Formula, System, Theory, Remark, Orientationally averaged static electronic polarizability [Å^3]
gaseous WOI2, name: diiodooxotungsten, ωB97M-V without VV10//ωB97X-D3(BJ), not checked against measurements, 17.1
gaseous GaClBr, name: bromochlorogallium, ωB97M-V without VV10//ωB97X-D3(BJ), not checked against measurements, 10.3
gaseous SiMe2(NiPr2), name: (diisopropylamido)dimethylsilicon, ωB97M-V without VV10//ωB97X-D3(BJ), not checked against measurements, 21.2
gaseous GaCl3(NHMe2), name: trichloro(dimethylamine)gallium, ωB97M-V without VV10//ωB97X-D3(BJ), not checked against measurements, 15.3
gaseous InMe3(thf), name: trimethyl(tetrahydrofuran)indium, ωB97M-V without VV10//ωB97X-D3(BJ), not checked against measurements, 19.0
gaseous MoCl2(PMe3), name: dichloro(trimethylphosphine)molybdenum, ωB97M-V without VV10//ωB97X-D3(BJ), not checked against measurements, 19.8
gaseous GeHF2Cl, name: chlorodifluorogermane, ωB97M-V without VV10//ωB97X-D3(BJ), not checked against measurements, 6.33
gaseous Al(NH3), name: amminealuminium, ωB97M-V without VV10//ωB97X-D3(BJ), not checked against measurements; a structure keeps a stray imaginary mode, 16.7
gaseous W(OH)3, name: trihydroxotungsten, ωB97M-V without VV10//ωB97X-D3(BJ), not checked against measurements; a ground state's spin is unsure, 8.37
gaseous BH3(OMe2), name: (dimethyl ether)trihydridoboron, ωB97M-V without VV10//ωB97X-D3(BJ), not checked against measurements, 7.62
gaseous Sr(C5Me5), name: (pentamethylcyclopentadienyl)strontium, ωB97M-V without VV10//ωB97X-D3(BJ), not checked against measurements, 39.9
gaseous Mo(O)MeCl, name: chloro(methyl)oxomolybdenum, ωB97M-V without VV10//ωB97X-D3(BJ), not checked against measurements, 10.5
gaseous AlMe2Br, name: bromodimethylaluminium, ωB97M-V without VV10//ωB97X-D3(BJ), not checked against measurements, 10.9
gaseous TeH(OMe), name: hydrido(methoxo)tellurium, ωB97M-V without VV10//ωB97X-D3(BJ), not checked against measurements, 8.78
gaseous Ga(MeCp)Me2, name: dimethyl(methylcyclopentadienyl)gallium, ωB97M-V without VV10//ωB97X-D3(BJ), not checked against measurements, 18.4
gaseous Cu(NMe2), name: (dimethylamido)copper, ωB97M-V without VV10//ωB97X-D3(BJ), not checked against measurements, 10.2